Formula	Symmetry	Theory	Mean atomic volume [A^3/atom]
strontium rhodium tin antimonide (Sr₂Rh₄Sn₃Sb)	P4̄m2	DFT (r2SCAN)	22
Ba3Cu2Al9	Immm	DFT (r2SCAN)	23
Li5AgSe3	C2/c	DFT (r2SCAN)	19
calcium silver gallium germanide (Ca₂Ag₃GaGe₄)	P4̄m2	DFT (r2SCAN)	20
strontium palladium antimonide (Sr₃Pd₄Sb₄)	Pmmm	r2SCAN+rVV10	25
Pt6GaSn	P4/mmm	DFT (r2SCAN)	16
magnesium rhodium germanide (Mg₂RhGe)	P6₃/mmc	DFT (r2SCAN)	17
C10H8Er2N4O14S	C2/c	r2SCAN+rVV10	11
intermetallic Ca₃Ag₃Al₈	Immm	DFT (r2SCAN)	20
manganese chromium oxide (Mn₃Cr₂O₈)	C2/m	r2SCAN+U	10
Ti3SnH	Pm-3m	DFT (r2SCAN)	14
Cs₂CrBrCl₅	Fmm2	r2SCAN+U+rVV10	29
C₁₈H₁₀Cr₂O₆	P2₁/c	r2SCAN+rVV10	11
lithium strontium technetium oxide (LiSr₃TcO₆)	R3̄c	DFT (r2SCAN)	14
intermetallic Ag₆Au₂Ga	C2/m	DFT (r2SCAN)	17
hafnium titanium silver nitride (HfTi₂AgN)	P4/mmm	DFT (r2SCAN)	15
barium aluminum germanide (Ba₇Al₄Ge₉)	Fmm2	DFT (r2SCAN)	29
intermetallic Ba₂MgPt₃Sn₄	P4̄m2	DFT (r2SCAN)	25
Y2Zn5Si	Cmcm	DFT (r2SCAN)	18
Nb3SnC2	P63/mmc	DFT (r2SCAN)	14
silver niobium vanadium sulfide (AgNb₃VS₈)	R3m	r2SCAN+rVV10	19
intermetallic Mg₂IrGa₃	R3̄m	DFT (r2SCAN)	16
intermetallic NiPtAl₂	P4/mmm	DFT (r2SCAN)	13
cesium thallium arsenide (Cs₆TlAs₃)	P2₁/m	r2SCAN+rVV10	39
FrCu₃SeS	P3m1	r2SCAN+rVV10	28
thallium plutonium fluoride (TlPu₂F₈)	C2/m	DFT (r2SCAN)	16
strontium iridium arsenide (SrIrAs₂)	R3̄m	DFT (r2SCAN)	21
Sc₄CAs	C2/c	DFT (r2SCAN)	19
LiCa2Rh2	Immm	DFT (r2SCAN)	21
silver cobalt fluoride (Ag₇CoF₁₂)	P1̄	r2SCAN+U	14
intermetallic Cu₆GaAl	Pmm2	DFT (r2SCAN)	12
titanium manganese boride (Ti₃Mn₅B₂)	P4/mbm	DFT (r2SCAN)	12